Tetrakis(dimethylamido)hafnium adsorbed on a full inhibitor layer of (dimethylamino)trimethylsilane (bound by SiMe3(NMe2) → SiC4H12N* + CH3*; 1.1 per nm²) on bare WC(0001), ending in W (0.88 nm² cell) was studied in r²SCAN+rVV10, where its minimum H(molecule)–W(surface) distance equals 2.49 Å, its z(Hf, precursor) − z(top heavy atom, undisturbed layer) equals 2.6 Å and its net Bader charge of the adsorbed molecule equals -0.04 e. Within r²SCAN+rVV10, dimethylbis(methylcyclopentadienyl)hafnium adsorbed on a full inhibitor layer of aniline (bound by aniline → C6H6N* + ½ H2; 2.7 per nm²), less one molecule per cell, on bare (110) face of tungsten (1.48 nm² surface unit cell) is found to have a minimum H(molecule)–W(surface) distance of 2.82 Å, a z(Hf, precursor) − z(top heavy atom, undisturbed layer) of 2.7 Å and a net Bader charge of the adsorbed molecule of -0.06 e.